Simulation summary

Calculations on orthorhombic Pb4MgTiNb2O12 (Pmm2) with r²SCAN yield an electron effective mass m* of 1.40 m₀.
With r2SCAN shifted to the HSE06 gap + SOC, we obtain for monoclinic Na2UO2Se2 (C2/m) a n (λ = 589 nm, E at 18° to a) of 2.19, a refractive index for 589 nm light polarised parallel to the b-axis of 3.06 and a 589 nm refractive index for polarization 15° off the c-axis of 3.15.
With r2SCAN+rVV10, we obtain for orthorhombic BiSF (Pnma) an in-plane me* of 0.35 m₀, an electron effective mass mn* (density of states) of 1.2 m₀, a conduction-band effective DOS at room temperature of 3.4e+19 per cm³, an energy offset of the second conduction band from the first of 0.00 eV, an effective mass of a hole (m*h) of 0.90 m₀ and an in-plane hole effective mass m*h,∥ of 0.88 m₀.
Calculations on triclinic C5H11O6P (P-1) with r2SCAN+rVV10 yield a shear modulus of 5.5 GPa, a modulus of elasticity of 14.5 GPa, a Poisson ratio of 0.32, a mass density of 1.65 g cm⁻³, a bulk modulus under hydrostatic loading of 12.2 GPa and a universal anisotropy index A^U of 2.3.